Simulation summary

| compound | symmetry | case | functional | remark | result | measured |
|---|---|---|---|---|---|---|
| Ba2PdIn3 | Cm | - | DFT (r2SCAN) | - | density 6.47 g/cm³; energy above competing phases 37 meV/atom; cohesive energy 3.20 eV/atom; states at Fermi level 0.28 per eV per atom | - |
| tetragonal CdCu2GeTe4 | I-42m | (001) slab | DFT (r2SCAN) | may be polar | surface energy 0.77 J/m² | - |
| orthorhombic ordered TbGe0.25Si0.75 | Pmm2 | - | r²SCAN, with independent particles | - | film's extinction coefficient k at 365 nm 2.44; film's refractive index n at 365 nm 2.96 | - |
| orthorhombic VTiB2 | Amm2 | (001) slab | DFT (r2SCAN) | - | surface energy 2.93 J/m² | - |
| calcite-type vanadium(III) borate | R-3c | - | DFT (r2SCAN) | - | free path beyond which half of the heat is carried at 300 K by the Boltzmann equation in r2SCAN 41.1 nm; share of the heat-carrying phonons' scattering that is by four-phonon collisions at 300 K by the Boltzmann equation in r2SCAN 3.2 % | - |
| PbTi3O7 | P21/m | - | r²SCANh | - | calculated least direct gap 3.53 eV; calculated band gap with spin-orbit coupling 3.18 eV; density 5.79 g/cm³; energy above competing phases -8 meV/atom | density 5790 kg/m³ (monoclinic) |
| ZnSbO2Cl | P21/m | - | r²SCAN+rVV10 | - | magnetic moment 0.00 μB per atom | - |
| tetragonal ordered BeTe0.75Se0.25 | I-42m | - | r²SCAN+rVV10 | - | density 4.92 g/cm³; energy above competing phases 22 meV/atom; cohesive energy 3.78 eV/atom | - |
| orthorhombic Cd2MgTe3 | Imm2 | temperature: 300 | Boltzmann equation in the hybrid HSE06 | - | mean lattice thermal conductivity in HSE06 at 300 K 5.39 W/(m K); lattice thermal conductivity in its worst direction at 300 K by the Boltzmann equation in HSE06 5.00 W/(m K); ratio of the best direction's lattice thermal conductivity to the worst's at 300 K by the Boltzmann equation in HSE06 1.15; mean width of the phonons, as a share of their frequency, at 300 K by the Boltzmann equation in HSE06 1.42 %; share of the lattice thermal conductivity that is tunnelling between modes at 300 K by the Boltzmann equation in HSE06 1.15 % | - |
| orthorhombic Cd3Te2Se | Imm2 | - | r²SCAN+rVV10 | - | magnetic moment 0.00 μB per atom | - |
| monoclinic Hg2La5 | C2/c | - | DFT (r2SCAN) | - | formation energy -0.34 eV per atom | - |
| Zn4SeS3 | P-43m | - | r²SCAN+rVV10 | - | calculated least direct gap 2.40 eV | - |
| cubic Nb3InN4 | Pm-3m | wavelength: 800, thickness: 10 | DFT (PBEsol) | - | yellowness b* 36; chroma C* 36; share of sunlight that a flat surface absorbs 21 %; transmittance of daylight through a film 10 nm thick 57 %; width of the hyperbolic range of photon energy 0.00 eV; contrast of the reflectance between polarisations at 800 nm 0 points | - |
| monoclinic ordered MoAs1.5P0.5 | Cm | - | DFT (r2SCAN) | - | magnetic moment 0.00 μB per atom | - |
| tetragonal Ga2CoHf | I4mm | - | DFT (r2SCAN) | - | mean ε2 of the transitions between bands from 800 to 2500 nm 31.1; mean absorption of a small sphere in water from 700 to 1350 nm 4.3 μm² per μm³; mean absorption of a small sphere in water from 400 to 700 nm 9.8 μm² per μm³ | - |
| orthorhombic AlZn11Y | Imm2 | - | DFT (r2SCAN) | - | volume 15.2 Å³ per atom | - |